| crystal | space group | theory | electron effective mass [m_e] |
|---|---|---|---|
| BaCuAuF$_6$ | C2 | HSE03 | 4.41 |